| crystal | space group | case | theory | remark | initial-state Al 2p core-level shift (CLS) in binding energy vs. pristine bulk, mean over 2 atoms 2.7 Å from the defect centre [eV] | Al 2p binding energy shift relative to defect-free bulk in the initial-state approximation (single atom 3.7 Å from the defect centre) [eV] | Al 2p binding energy shift relative to defect-free bulk in the initial-state approximation (single atom 4.0 Å from the defect centre) [eV] | initial-state Al 2p core-level shift (CLS) in binding energy vs. pristine bulk, mean over 2 atoms 4.3 Å from the defect centre [eV] | initial-state Al 2p core-level shift (CLS) in binding energy vs. pristine bulk, mean over 2 atoms 4.5 Å from the defect centre [eV] |
|---|---|---|---|---|---|---|---|---|---|
| wurtzite AlN | P63mc | Be on Al's site next to Ti on Al's site, charge 0 | DFT-r2SCAN | such values missed their lab check, which had only other elements | 0.02 | -0.05 | -0.18 | -0.19 | 0.23 |